Formula, Space group, Theory, Result
BeV2F12, No. 4, r2SCAN+U+rVV10, interlayer sliding barrier 1.02 meV Å⁻²; energy barrier for interlayer sliding at the more resistant gap if two exist 1.02 meV Å⁻²
Dion–Jacobson CsBa2Nb3O10, -, r2SCAN meta-GGA, crystal density 5.63 g cm⁻³; E_compound − E_competing phases -9 meV per atom; cohesive energy per atom 6.33 eV atom⁻¹
NbCF, P4/mmm, r2SCAN meta-GGA, V/N 13 Å3/atom
Hf3ZrTi5, No. 189, r2SCAN meta-GGA, E_f 0.0 eV atom⁻¹
Hf3GeSi5, No. 63, DFT (PBEsol), V/N 16 Å3/atom
TlInW2O8, No. 164, HSE06 hybrid DFT, theoretical VBM–CBM gap 5.7 eV
RuSiAsP, No. 62, r2SCAN meta-GGA, net magnetic moment μ 0.0 μ_B/atom
Ra3SiO5, No. 140, r2SCAN meta-GGA, crystal density 8.01 g cm⁻³; E_compound − E_competing phases -3 meV per atom; cohesive energy per atom 5.61 eV atom⁻¹